Calculated properties

* V-Mo compound V<sub>5</sub>Mo [No. 12], (010) facet, d<sub>slab</sub> = 8.5 Å: HISS work function 4.90 eV
* Pd4Au5, (001) film, about 12 Å thick ({100} on the underlying cubic axes), with Cu for the outermost Au: HSE12 work function 4.81 eV